Task: estimate the MACE-MPA-0 (machine-learned potential) result for CoCuSi2 in Pmn21 (-1.5% biaxial strain in the (100) plane).
Answer: energy relative to the unstrained cell 1.882 meV/atom and mean in-plane stress, positive in tension -1.699 GPa